When Li₂MnN₂ (P3̄m1, trigonal) is calculated with B3LYP, the theoretical widest gap near the Fermi level is 2.355 eV, the theoretical gap between filled and empty levels is 2.355 eV and the largest spin moment on one atom is 2.721 μB.
When a substitutional Pd impurity at the Ni site (Pd_Ni) in CoPtNi (P3m1, trigonal) (25% Pd doping) is calculated with PBEsol, the lattice constant a is 2.636 Å, the lattice constant c is 6.286 Å, the mean distance from the doped site to its 12 nearest neighbours is 2.630 Å and the change in volume per atom is 2.590 %.
We ran PBE+D3(BJ) on a sheet of ZrMo2O8 (P-3m1) (1 layer) and found that its ionization energy is 8.8 eV.
When NaInO₂ (R3̄m, rhombohedral) is calculated with PBEsol, the volume is 12 Å³/atom.
We ran PBE on a substitutional Pt impurity at the Ni site (Pt_Ni) (site 1 of 3) in PdNi₃Si₄ (Pm, monoclinic) (8.33% Pt doping) and found that its lattice constant a is 5.318 Å, its lattice constant b is 3.411 Å, its lattice constant c is 5.806 Å, its mean distance from the doped site to its 10 nearest neighbours is 2.616 Å and its change in volume per atom is 1.601 %.
We ran PBE on auricupride (Cu₃Au) and found that its theoretical band gap is 0.0 eV. Measurements on it find a band gap of 0 eV (a metal, no gap).
We ran MACE-MPA-0 (machine-learned potential) on GaTi (R-3m) and found that its volume is 16 Å³/atom.
When the (112̄0) face of CuInO₂ (P3m1, trigonal) (film thickness 3.5 Å) is calculated with PBE, the ionization energy is 5.0 eV.
When Zr substituting for Ca in CaPt5 (P6/mmm) (1 in 6) is calculated with PBEsol (remark: doubtful), the substitution energy is 0.3 eV.
When a neutral In antisite on the Ga site (In_Ga) in In₂Ga₂Al₃P₇ (I4̄m2, tetragonal) (28-atom supercell, referenced to the pure elements) is calculated with revPBE+D3(BJ) (remark: doubtful: it includes the strain energy of another functional's geometry), the formation energy is 0.4 eV.
When Cd2ZnTe3 (I-4m2) is calculated with PET-MAD-S 1.6+D3(BJ) (machine-learned potential), the formation energy is -0.5 eV/atom.
When Sb₂S₃ (P3̄m1, trigonal) is calculated with PBE+D3(BJ), the theoretical smallest direct gap is 0.352 eV. As measured, Sb2S3 (Pnma) has a smallest direct gap of 1.72 eV (single crystal, optical absorption).